Relaxed structures from a DFT study of Y on Ga's site at the threading screw (c-type) dislocation in GaN (P63mc)

They can include metastable forms and reference structures, such as a clean host or a free molecule. Learned potentials proposed many of the starting structures, and made any amorphous part.

The defect in the dipole's cell (Ga335N336Y, charge -2), relaxed in r2SCAN:
672
Lattice="17.5781 -19.2567 2.5678 20.6375 19.2567 -2.5087 0 0 10.3674" pbc="T T T"
N 16.962 10.542 -1.318
N 23.311 10.567 -1.309
N 15.376 13.308 -1.341
N 24.9 13.327 -1.292
N 20.138 10.554 -1.236
N 18.551 13.311 -1.159
N 21.725 13.324 -1.149
N 23.301 16.09 -0.979
Ga 13.748 8.7 -0.901
Ga 26.52 8.726 -0.911
N 20.126 16.081 -0.919
Ga 15.343 11.455 -0.768
Ga 15.341 5.951 -0.655
Ga 24.907 5.999 -0.717
Ga 16.937 8.706 -0.673
Ga 23.324 8.731 -0.682
Ga 24.928 11.474 -0.738
Ga 20.132 8.717 -0.599
Ga 18.537 11.456 -0.599
Ga 21.732 11.47 -0.592
Ga 18.536 5.965 -0.516
Ga 21.726 5.978 -0.535
Ga 16.942 14.201 -0.528
Ga 23.328 14.219 -0.502
Ga 20.133 14.21 -0.436
Ga 16.95 3.213 -0.335
Ga 20.137 3.225 -0.301
N 4.254 3.243 -0.247
Ga 18.53 16.955 -0.199
Ga 21.716 16.962 -0.205
Ga 12.2 0.463 0.022
Ga 15.383 0.466 -0.014
Ga 18.565 0.47 -0.012
Ga 21.739 0.482 -0.022
N 32.835 3.238 0.028
N 7.496 3.233 0.056
N 9.267 0.383 0.233
Ga 2.642 2.289 0.241
Ga 23.383 -2.261 0.353
Ga 5.834 2.287 0.355
Ga 34.476 2.281 0.405
N 28.286 -3.184 0.542
Ga 13.826 -2.286 0.476
N 9.052 5.955 0.504
N 31.228 5.958 0.459
Ga 26.58 -2.252 0.589
N 29.597 3.18 0.595
Ga 31.298 2.261 0.719
N 10.62 8.709 0.707
N 29.655 8.726 0.717
Ga 24.979 -5.013 0.783
N 8.951 -3.15 0.773
N 10.739 3.219 0.803
Ga 32.878 5.025 0.848
N 29.797 -5.955 0.853
N 7.433 -5.929 0.913
Ga 12.244 -5.026 0.901
Ga 10.636 -2.245 0.934
Ga 9.054 2.386 0.866
Ga 7.397 5.033 0.873
N 28.059 5.959 0.887
N 12.222 5.949 0.976
N 26.483 8.729 1.045
Ga 10.651 -7.776 1.132
Ga 26.566 -7.781 1.092
N 13.791 8.702 1.054
Ga 28.146 -5.011 1.218
N 26.476 3.176 1.238
N 24.891 5.96 1.235
Ga 8.985 7.781 1.156
N 15.384 11.454 1.186
N 24.9 11.494 1.217
N 5.819 -3.168 1.318
N 31.365 -3.159 1.274
Ga 29.7 5.002 1.274
N 15.369 5.925 1.301
N 16.959 8.694 1.281
N 23.308 8.724 1.271
Ga 9.066 -4.988 1.357
N 13.802 3.139 1.437
Ga 10.582 5.026 1.392
N 18.546 5.938 1.439
N 21.722 5.95 1.419
N 20.134 8.707 1.353
N 18.553 11.459 1.353
N 21.724 11.48 1.361
N 16.98 14.208 1.424
Ga 7.48 -7.775 1.487
Ga 29.738 -7.791 1.477
Ga 12.162 7.788 1.547
Ga 28.112 7.794 1.516
N 20.141 14.232 1.517
N 23.313 14.249 1.453
N 34.53 -3.178 1.577
N 16.969 3.167 1.622
N 23.321 3.182 1.562
Ga 31.326 -5.042 1.749
N 7.169 -0.374 1.665
N 28.193 0.296 1.728
Ga 28.114 2.258 1.711
N 20.145 3.181 1.654
Ga 13.753 10.537 1.673
Ga 26.524 10.56 1.702
N 21.725 16.998 1.748
Ga 5.882 -5.034 1.783
Ga 29.711 -2.294 1.769
N 4.175 -0.393 1.814
N 29.525 -0.325 1.761
Ga 26.52 5.048 1.756
Ga 15.343 7.783 1.849
Ga 24.926 7.81 1.821
N 18.558 16.987 1.755
Ga 7.403 -2.256 1.889
N 1.039 -0.413 1.872
N 15.411 0.393 1.942
N 18.583 0.417 1.943
N 21.765 0.422 1.934
N 24.964 0.397 1.872
Ga 13.749 5.027 1.871
Ga 16.945 10.531 1.913
Ga 23.334 10.558 1.92
Ga 15.358 13.268 1.889
Ga 24.935 13.314 1.936
N 32.89 -0.407 1.999
N 36.088 -0.417 1.955
N 12.252 0.286 1.978
Ga 23.332 5.056 2.043
Ga 18.54 7.792 1.997
Ga 21.735 7.803 1.987
Ga 20.141 10.542 1.994
Ga 12.229 2.219 2.054
Ga 16.945 5.042 2.093
Ga 20.139 5.051 2.144
Ga 18.55 13.275 2.069
Ga 21.74 13.298 2.08
Ga 4.258 -2.282 2.195
N 20.201 -2.329 2.242
Ga 32.919 -2.318 2.249
Ga 24.936 2.302 2.201
N 2.624 2.35 2.196
Ga 23.334 16.053 2.248
N 15.417 -16.023 2.32
N 18.622 -16.021 2.261
N 17.013 -2.34 2.267
N 23.402 -2.332 2.311
Ga 8.811 0.345 2.31
Ga 15.378 2.287 2.312
N 5.807 2.38 2.304
Ga 20.143 16.036 2.308
N 13.837 -2.366 2.427
Ga 18.559 2.299 2.38
Ga 21.745 2.307 2.357
N 34.443 2.343 2.364
N 17.008 -13.288 2.507
N 20.216 -13.284 2.514
N 18.61 -5.074 2.475
N 21.807 -5.068 2.523
N 18.61 -10.55 2.606
N 17.01 -7.816 2.625
N 20.211 -7.81 2.613
N 15.417 -5.085 2.576
N 26.63 -2.401 2.565
Ga 26.54 -0.492 2.65
Ga 2.615 0.461 2.601
Ga 5.728 0.474 2.588
N 13.8 -13.286 2.656
N 23.427 -13.287 2.693
N 15.405 -10.554 2.682
N 21.815 -10.547 2.685
N 25.003 -5.066 2.737
Ga 17.002 -0.455 2.688
Ga 20.176 -0.447 2.678
Ga 23.362 -0.437 2.681
Ga 34.505 0.448 2.728
Ga 37.673 0.453 2.69
N 31.205 2.361 2.699
Ga 17.029 -16.972 2.818
N 13.812 -7.821 2.789
N 23.41 -7.805 2.755
Ga 13.845 -0.463 2.75
Ga 31.286 0.459 2.798
N 8.961 2.269 2.82
N 7.423 5.062 2.826
N 32.842 5.061 2.806
N 12.199 -10.544 2.902
N 25.016 -10.547 2.92
N 12.232 -5.095 2.854
N 10.681 -2.424 2.894
N 26.604 -7.795 3.047
Ga 18.611 -3.203 2.965
Ga 21.794 -3.192 2.995
Ga 4.207 3.213 2.981
Ga 15.423 -14.225 3.133
Ga 18.612 -14.221 3.066
N 10.61 -7.777 3.089
Ga 15.442 -3.214 3.059
Ga 10.723 -0.537 3.107
N 9.03 7.77 3.114
Ga 21.798 -14.219 3.15
Ga 17.017 -11.472 3.238
Ga 20.203 -11.466 3.241
Ga 17.026 -5.964 3.197
Ga 20.205 -5.954 3.175
N 28.212 -5.054 3.174
Ga 24.982 -3.182 3.169
Ga 32.86 3.179 3.249
N 29.634 5.038 3.236
Ga 15.43 -8.723 3.337
Ga 18.613 -8.714 3.254
Ga 21.795 -8.709 3.322
Ga 23.384 -5.948 3.307
N 9.012 -4.996 3.318
Ga 7.38 3.18 3.27
Ga 13.829 -11.472 3.384
Ga 23.386 -11.466 3.405
N 7.434 -7.758 3.444
N 29.785 -7.793 3.433
Ga 13.852 -5.979 3.377
Ga 12.303 -3.244 3.359
N 10.627 4.977 3.353
Ga 24.974 -8.709 3.543
N 12.203 7.756 3.505
N 28.067 7.798 3.473
Ga 12.238 -8.712 3.562
Ga 26.556 -5.949 3.618
N 27.9 2.382 3.647
N 13.787 10.531 3.629
Ga 10.646 -11.478 3.666
Ga 10.656 -5.939 3.72
N 31.399 -5.058 3.704
N 5.848 -4.984 3.741
N 29.899 -2.335 3.701
N 26.436 5.083 3.707
Ga 8.98 5.927 3.729
Ga 31.285 5.938 3.684
N 26.489 10.565 3.657
Ga 28.178 -3.232 3.77
N 7.433 -2.174 3.848
Ga 29.631 3.204 3.825
N 13.794 4.988 3.828
N 15.373 7.767 3.804
N 24.886 7.819 3.774
N 15.365 13.31 3.845
Ga 9.063 -8.702 3.888
Ga 28.148 -8.712 3.888
N 21.72 7.797 3.939
Ga 10.57 8.699 3.934
Ga 29.702 8.714 3.943
N 16.959 10.542 3.867
N 20.141 10.549 3.947
N 23.312 10.567 3.874
N 24.901 13.327 3.892
Ga 9.085 -3.169 3.977
N 12.243 2.175 3.999
Ga 10.569 3.141 3.998
N 16.961 5.014 4.047
N 23.292 5.043 3.996
N 18.546 7.784 3.95
N 18.558 13.296 4.023
N 21.728 13.322 4.034
Ga 29.742 -5.968 4.082
Ga 7.482 -5.936 4.141
N 20.129 5.03 4.097
Ga 28.102 5.968 4.113
N 32.995 -2.311 4.193
N 4.263 -2.235 4.15
N 24.845 2.28 4.152
Ga 12.153 5.933 4.203
N 23.305 16.089 4.204
N 15.38 2.245 4.265
N 18.549 2.264 4.334
N 21.709 2.274 4.31
Ga 13.747 8.699 4.283
Ga 26.52 8.726 4.272
N 20.135 16.074 4.263
Ga 15.338 11.455 4.416
Ga 24.928 11.473 4.445
Ga 31.361 -3.279 4.506
Ga 5.904 -3.18 4.542
N 5.859 0.536 4.52
Ga 26.448 3.304 4.482
Ga 15.34 5.951 4.529
Ga 24.901 6.005 4.466
Ga 16.935 8.705 4.511
Ga 23.323 8.732 4.502
N 16.971 -0.494 4.643
N 20.144 -0.486 4.632
N 23.29 -0.484 4.633
N 26.367 -0.494 4.588
N 2.663 0.502 4.552
N 37.706 0.492 4.641
Ga 27.916 0.646 4.588
Ga 21.724 5.978 4.648
Ga 20.133 8.714 4.585
Ga 18.54 11.448 4.586
Ga 21.732 11.468 4.591
Ga 29.786 -0.602 4.687
N 13.776 -0.514 4.706
N 34.565 0.5 4.662
Ga 13.741 3.199 4.66
Ga 18.534 5.965 4.668
Ga 16.949 14.172 4.663
Ga 20.136 14.205 4.747
Ga 23.329 14.218 4.682
N 17.011 -16.918 4.776
Ga 34.548 -3.259 4.801
N 31.423 0.428 4.789
Ga 16.947 3.213 4.849
Ga 23.307 3.242 4.788
N 18.592 -3.232 4.92
Ga 7.515 -0.406 4.904
N 4.255 3.244 4.937
Ga 20.132 3.226 4.883
N 18.607 -14.176 5.02
N 15.391 -3.238 5.015
N 21.791 -3.228 4.951
Ga 4.273 -0.451 5.047
Ga 18.541 16.947 4.98
Ga 21.721 16.961 4.978
N 15.407 -14.184 5.088
N 21.803 -14.166 5.104
N 20.208 -5.968 5.129
N 24.991 -3.227 5.127
Ga 1.082 -0.463 5.101
Ga 33.019 -0.541 5.125
N 10.468 -0.41 5.088
Ga 24.866 0.509 5.096
N 17.007 -11.445 5.191
N 20.209 -11.439 5.194
N 18.609 -8.707 5.207
N 17.003 -5.973 5.151
Ga 36.129 -0.475 5.186
Ga 12.2 0.463 5.205
Ga 15.38 0.466 5.17
Ga 18.559 0.47 5.172
Ga 21.725 0.483 5.162
N 7.497 3.234 5.24
N 32.838 3.224 5.208
N 13.803 -11.451 5.339
N 15.404 -8.711 5.291
N 21.812 -8.706 5.276
N 13.796 -5.969 5.333
N 23.411 -5.968 5.264
N 12.168 -3.211 5.322
N 23.41 -11.449 5.359
N 9.268 0.384 5.416
Ga 2.643 2.289 5.425
Ga 15.417 -16.062 5.55
Ga 18.607 -16.05 5.49
N 12.2 -8.707 5.519
N 25.01 -8.722 5.5
Ga 17.003 -2.286 5.497
Ga 20.185 -2.28 5.47
Ga 23.365 -2.263 5.538
Ga 5.834 2.288 5.539
N 10.609 -11.466 5.624
N 26.601 -5.981 5.577
Ga 34.477 2.26 5.599
N 31.228 5.953 5.644
Ga 17.013 -13.305 5.737
Ga 20.197 -13.296 5.743
N 10.593 -5.94 5.679
Ga 18.607 -5.037 5.705
N 28.172 -3.263 5.699
Ga 13.825 -2.286 5.66
N 9.053 5.959 5.688
Ga 18.607 -10.547 5.836
N 9.022 -8.703 5.845
N 28.194 -8.728 5.845
Ga 20.202 -7.789 5.843
Ga 15.424 -5.042 5.807
Ga 21.791 -5.03 5.753
Ga 26.53 -2.243 5.768
N 29.583 3.184 5.776
Ga 13.826 -13.312 5.882
Ga 23.379 -13.302 5.92
Ga 15.422 -10.553 5.912
Ga 21.793 -10.543 5.915
Ga 17.017 -7.795 5.856
Ga 31.29 2.284 5.881
N 10.621 8.716 5.891
N 29.655 8.725 5.9
Ga 13.832 -7.796 6.019
Ga 23.386 -7.787 5.985
N 29.779 -5.96 6.039
Ga 24.968 -5.02 5.965
N 8.952 -3.151 5.956
N 10.739 3.221 5.987
Ga 32.878 5.021 6.04
Ga 12.237 -10.552 6.129
Ga 24.976 -10.555 6.149
N 7.433 -5.929 6.097
Ga 12.243 -5.026 6.085
Ga 10.636 -2.245 6.118
Ga 9.054 2.387 6.05
Ga 7.398 5.035 6.057
N 28.057 5.96 6.069
N 12.222 5.952 6.16
N 13.791 8.709 6.238
N 26.483 8.73 6.228
Ga 10.651 -7.776 6.316
Ga 26.557 -7.794 6.278
Ga 8.987 7.786 6.34
Ga 28.113 -5.044 6.414
N 26.464 3.186 6.429
N 24.888 5.965 6.42
N 15.381 11.468 6.37
N 24.899 11.495 6.4
Ga 9.066 -4.988 6.541
N 5.821 -3.168 6.501
N 31.312 -3.149 6.457
Ga 29.699 5.007 6.464
N 15.368 5.927 6.485
N 16.957 8.7 6.465
N 20.132 8.711 6.538
N 23.306 8.726 6.455
N 18.55 11.467 6.539
N 21.723 11.481 6.545
N 13.801 3.14 6.621
Ga 10.583 5.028 6.576
N 18.543 5.941 6.622
N 21.718 5.954 6.602
N 16.974 14.228 6.616
N 23.312 14.25 6.637
Ga 7.48 -7.775 6.671
Ga 29.734 -7.795 6.66
N 29.311 -0.446 6.67
N 28.053 0.307 6.745
N 23.31 3.192 6.743
Ga 12.162 7.792 6.731
Ga 28.111 7.795 6.7
N 20.139 14.234 6.7
N 34.56 -3.228 6.755
Ga 29.569 -2.345 6.832
N 7.171 -0.374 6.849
N 16.967 3.169 6.805
N 20.141 3.184 6.838
Ga 31.31 -5.037 6.936
Ga 28.104 2.263 6.878
Ga 26.517 5.055 6.943
Ga 13.753 10.545 6.858
Ga 26.524 10.561 6.886
N 18.559 16.99 6.935
N 21.723 16.999 6.932
Ga 5.882 -5.035 6.967
N 33.085 -0.508 7.041
N 4.181 -0.393 6.997
Ga 15.343 7.787 7.033
Ga 24.925 7.813 7.005
Ga 7.404 -2.256 7.073
N 1.055 -0.415 7.054
N 36.133 -0.424 7.14
N 15.409 0.394 7.126
N 18.578 0.418 7.127
N 21.751 0.426 7.119
N 24.921 0.418 7.056
Ga 13.749 5.029 7.054
Ga 16.942 10.538 7.096
Ga 23.333 10.56 7.104
Ga 15.353 13.285 7.073
Ga 24.934 13.315 7.12
N 12.251 0.286 7.161
Ga 12.229 2.219 7.237
Ga 23.327 5.062 7.227
Ga 18.538 7.796 7.181
Ga 21.733 7.806 7.171
Ga 20.138 10.547 7.179
Ga 16.944 5.043 7.277
Ga 20.137 5.054 7.328
Ga 18.544 13.286 7.255
Ga 21.738 13.3 7.264
N 18.621 -16.021 7.445
Ga 32.968 -2.361 7.406
Ga 4.261 -2.282 7.378
N 20.2 -2.329 7.427
Ga 24.92 2.316 7.384
N 2.628 2.351 7.38
Ga 23.332 16.054 7.432
N 15.412 -16.028 7.507
N 17.012 -2.34 7.451
N 23.399 -2.326 7.497
Ga 8.813 0.346 7.493
Ga 15.377 2.288 7.496
Ga 21.739 2.31 7.541
N 5.809 2.38 7.488
Ga 20.14 16.038 7.492
N 13.836 -2.366 7.611
Ga 18.556 2.3 7.564
N 34.448 2.321 7.557
N 17.007 -13.29 7.691
N 20.216 -13.283 7.698
N 18.611 -5.075 7.659
N 21.809 -5.066 7.708
N 26.623 -2.345 7.746
N 13.797 -13.291 7.838
N 18.61 -10.55 7.79
N 17.01 -7.817 7.809
N 20.212 -7.809 7.797
N 15.417 -5.086 7.76
Ga 26.507 -0.447 7.812
Ga 2.624 0.462 7.785
Ga 5.731 0.474 7.772
N 23.429 -13.284 7.877
N 15.405 -10.556 7.865
N 21.817 -10.544 7.869
N 23.414 -7.799 7.94
N 25.01 -5.051 7.921
Ga 13.844 -0.463 7.934
Ga 16.999 -0.455 7.873
Ga 20.17 -0.446 7.863
Ga 23.345 -0.432 7.866
Y 31.127 0.152 7.859
Ga 34.533 0.415 7.905
Ga 37.695 0.452 7.874
N 31.203 2.374 7.863
Ga 17.029 -16.974 8.002
N 13.812 -7.821 7.972
N 12.232 -5.095 8.037
N 8.962 2.27 8.004
N 7.424 5.063 8.01
N 32.851 5.059 7.992
N 12.199 -10.545 8.085
N 25.02 -10.539 8.106
Ga 18.611 -3.204 8.149
N 10.681 -2.424 8.078
Ga 18.613 -14.221 8.25
N 26.612 -7.772 8.236
Ga 15.442 -3.215 8.243
Ga 21.796 -3.19 8.179
Ga 4.209 3.214 8.164
Ga 15.422 -14.228 8.316
Ga 21.799 -14.217 8.334
N 10.61 -7.777 8.273
Ga 10.723 -0.537 8.291
N 9.032 7.772 8.297
Ga 17.017 -11.473 8.422
Ga 20.204 -11.465 8.425
Ga 18.614 -8.714 8.438
Ga 17.026 -5.965 8.381
Ga 20.207 -5.953 8.358
N 28.232 -4.989 8.379
Ga 24.998 -3.165 8.35
Ga 32.844 3.163 8.432
N 29.633 5.046 8.422
Ga 15.43 -8.724 8.521
Ga 21.798 -8.706 8.506
Ga 23.391 -5.94 8.49
N 9.012 -4.996 8.502
Ga 12.303 -3.244 8.543
Ga 7.381 3.182 8.454
N 10.628 4.978 8.537
Ga 13.828 -11.474 8.568
Ga 23.389 -11.462 8.589
N 7.434 -7.759 8.628
N 29.788 -7.777 8.617
Ga 13.852 -5.979 8.561
Ga 12.238 -8.713 8.746
Ga 24.981 -8.698 8.728
N 12.204 7.758 8.689
N 28.066 7.8 8.656
Ga 26.572 -5.916 8.807
N 27.934 2.361 8.818
N 13.791 10.533 8.813
N 26.488 10.565 8.841
Ga 10.647 -11.479 8.851
Ga 10.656 -5.94 8.903
N 5.848 -4.984 8.925
N 31.399 -5.017 8.891
N 29.988 -2.146 8.862
N 26.444 5.075 8.893
Ga 8.981 5.929 8.912
Ga 31.29 5.937 8.866
Ga 28.274 -3.139 8.971
N 7.433 -2.175 9.032
Ga 29.67 3.205 8.998
N 13.795 4.989 9.012
N 15.375 7.768 8.988
N 24.888 7.815 8.958
Ga 9.064 -8.702 9.072
Ga 28.151 -8.702 9.072
N 18.548 7.784 9.134
N 21.72 7.798 9.123
Ga 10.572 8.702 9.118
Ga 29.703 8.713 9.127
Ga 9.084 -3.169 9.161
N 12.245 2.176 9.182
Ga 10.57 3.142 9.182
N 16.963 5.014 9.231
N 23.295 5.043 9.18
Ga 7.482 -5.935 9.324
Ga 29.75 -5.949 9.267
N 4.262 -2.235 9.334
N 24.857 2.284 9.335
N 20.132 5.029 9.28
Ga 28.105 5.97 9.298
N 32.994 -2.24 9.377
N 15.382 2.246 9.449
Ga 12.154 5.934 9.387
N 18.553 2.264 9.518
N 21.716 2.274 9.495
Ga 5.904 -3.18 9.726
Ga 31.367 -3.222 9.682
N 2.662 0.502 9.737
N 5.858 0.535 9.704
Ga 26.47 3.29 9.658
N 16.975 -0.494 9.827
N 20.155 -0.485 9.817
N 23.316 -0.479 9.819
N 26.44 -0.446 9.785
N 37.704 0.494 9.828
Ga 27.986 0.652 9.774
Ga 13.743 3.199 9.844
N 13.777 -0.513 9.89
N 34.552 0.494 9.871
N 17.017 -16.919 9.959
Ga 34.533 -3.223 9.988
Ga 23.316 3.242 9.973
N 18.598 -3.23 10.104
N 21.804 -3.223 10.136
Ga 7.514 -0.407 10.088
N 31.45 0.563 10.073
N 18.609 -14.174 10.204
N 15.393 -3.238 10.199
Ga 4.272 -0.451 10.231
Ga 29.881 -0.5 10.184
N 15.409 -14.186 10.271
N 21.805 -14.164 10.287
N 17.006 -5.972 10.334
N 20.212 -5.966 10.313
N 25.025 -3.211 10.313
Ga 1.08 -0.464 10.286
N 10.468 -0.411 10.272
Ga 24.896 0.513 10.278
N 17.008 -11.446 10.375
N 20.211 -11.437 10.378
N 18.611 -8.706 10.391
N 23.422 -5.96 10.447
Ga 32.982 -0.464 10.399
Ga 36.128 -0.476 10.367
N 13.806 -11.451 10.523
N 23.413 -11.445 10.543
N 15.405 -8.71 10.475
N 21.816 -8.703 10.46
N 13.797 -5.968 10.517
N 12.168 -3.211 10.506
Ga 15.417 -16.066 10.73
Ga 18.61 -16.049 10.673
N 12.201 -8.707 10.702
N 25.018 -8.712 10.684
Ga 17.006 -2.286 10.68
Ga 20.193 -2.279 10.654
N 10.611 -11.466 10.807
N 26.624 -5.954 10.763
Ga 17.013 -13.306 10.92
Ga 20.198 -13.295 10.927
N 10.593 -5.94 10.862
Ga 18.609 -5.036 10.889
Ga 21.797 -5.027 10.936
Ga 18.608 -10.546 11.02
N 9.022 -8.703 11.028
N 28.2 -8.723 11.028
Ga 17.018 -7.795 11.039
Ga 20.204 -7.788 11.027
Ga 15.426 -5.042 10.991
Ga 13.83 -13.313 11.066
Ga 23.381 -13.299 11.103
Ga 15.423 -10.553 11.095
Ga 21.795 -10.541 11.098
Ga 13.833 -7.796 11.203
Ga 23.39 -7.783 11.168
Ga 12.238 -10.552 11.312
Ga 24.98 -10.55 11.332
